| Compound | Symmetry | System | Method | Remark | Highest zone-center phonon [cm⁻¹] |
|---|---|---|---|---|---|
| elpasolite CLYC | No. 225 | +2% uniaxial strain along [110], other dimensions held | GGA-PBEsol | without LO-TO splitting | 276 |